Calculated properties

HISS run on anticotunnite lithium sulfide (010) surface, d_slab = 7.5 Å finished: VBM depth below vacuum = 5.72 eV
GGA-PBEsol run on RaLi2SiS4 (100) surface in No. 121, d_slab = 9.9 Å finished: VBM depth below vacuum = 5.90 eV
TASK run on ZrS2I2 in No. 12, nanosheet, 4L finished: VBM depth below vacuum = 6.34 eV
HSE run on KBiTe2 in R-3m, (11-20) surface, 6.8 Å film finished: VBM depth below vacuum = 4.62 eV
HSE run on MnCa2I6, neutral missing manganese atom in a sheet, cell size N_atoms = 36 finished: VBM depth below vacuum = 6.97 eV
LDA run on Rb2KCoH6 in Fm-3m, (110) surface, 11.7 Å film finished: VBM depth below vacuum = 2.94 eV
GGA-PBEsol run on zinc orthostannate (Zn2SnO4) in No. 65, (110) surface, d_slab = 14.4 Å finished: VBM depth below vacuum = 6.47 eV [measured: Zn2SnO4 (Fd-3m): ionisation energy = 7.94 eV]
HSE run on Cu3InO2 (110) surface in No. 64, d_slab = 9.2 Å finished: VBM depth below vacuum = 4.92 eV
vdW-DF-cx run on Cd4MgSe5 (010) surface in No. 8, d_slab = 6.4 Å finished: VBM depth below vacuum = 5.74 eV
r²SCAN+D3(BJ)-ATM run on InGaSe3 in Cc, (010) surface, 17.9 Å film finished: VBM depth below vacuum = 6.02 eV
GGA-PBEsol run on Pt2HfO6 (10-11) surface in No. 162, d_slab = 12.5 Å finished: VBM depth below vacuum = 6.00 eV
r²SCAN+D3(BJ) run on In6TeS3Se2 in Cm, sheet, 2 layers (remark: doubtful) finished: VBM depth below vacuum = 6.12 eV
HSE run on TlNdS2 (11-20) surface in No. 166, d_slab = 4.1 Å (remark: doubtful: this k-mesh is coarse for a metal) finished: VBM depth below vacuum = 5.45 eV
r²SCAN+D3(BJ) run on Sb6SeTe8 in C2/m, sheet, 2 layers finished: VBM depth below vacuum = 4.89 eV
HSE run on Zr3Se4Te2, neutral Se vacancy (site 1 of 2) in a sheet, 27-atom cell finished: VBM depth below vacuum = 4.88 eV
TASK run on NiAs-type MgTe in P63/mmc, (11-20) surface, 8.4 Å film finished: VBM depth below vacuum = 6.19 eV
HISS run on Zn2Hg2MgSe5 (100) surface in No. 119, d_slab = 6.2 Å finished: VBM depth below vacuum = 6.22 eV
HSE run on Zn2MgF6 (10-10) surface in No. 162, d_slab = 4.4 Å finished: VBM depth below vacuum = 9.19 eV
r²SCAN run on ilmenite-type sodium manganese trichloride (10-11) surface, d_slab = 5.4 Å finished: VBM depth below vacuum = 5.77 eV
r²SCAN run on neptunium trichloride (NpCl3) in No. 176, (0001) surface, d_slab = 6.3 Å finished: VBM depth below vacuum = 4.78 eV
HSE run on FeRaLiF6 (11-20) surface in No. 149, d_slab = 8.0 Å finished: VBM depth below vacuum = 8.59 eV
OFR2 run on IrAsTe, (010) film, about 12 Å thick, with Se for the outermost Te finished: VBM depth below vacuum = 5.33 eV
r²SCAN+rVV10 run on FeLiSi2O6 pyroxene (110) surface in No. 15, d_slab = 12.6 Å (remark: not the ground state) finished: VBM depth below vacuum = 6.97 eV
TASK run on beta-strontium cyanamide (10-10) surface, d_slab = 6.8 Å finished: VBM depth below vacuum = 5.04 eV
PBEsol+SOC run on ScCoH3 in Cmcm, (100) surface, 3.4 Å film finished: VBM depth below vacuum = 2.94 eV
HSE run on SnGe (10-10) surface in No. 186, 3.7-Å-thick slab passivated with hydrogen finished: VBM depth below vacuum = 5.21 eV
HSE12+SOC run on BaSbSe2F in No. 14, nanosheet, 1L finished: VBM depth below vacuum = 6.16 eV
optB88-vdW run on Mo2W3S7Se3 in No. 8, nanosheet, 1L (remark: doubtful) finished: VBM depth below vacuum = 5.43 eV
r²SCAN run on rock-salt lead sulfide (110) surface, d_slab = 8.3 Å finished: VBM depth below vacuum = 4.75 eV [measured: PbS (Fm-3m): ionisation energy = 5 eV (photoemission threshold)]
HISS run on TlRbS (110) surface in No. 12, d_slab = 12.6 Å finished: VBM depth below vacuum = 4.16 eV
WC run on GaCdCuS3 (010) surface in No. 8, d_slab = 7.7 Å finished: VBM depth below vacuum = 5.31 eV
r²SCAN+rVV10 run on SnGeO3 in P21/c, sheet, 1 layer finished: VBM depth below vacuum = 6.14 eV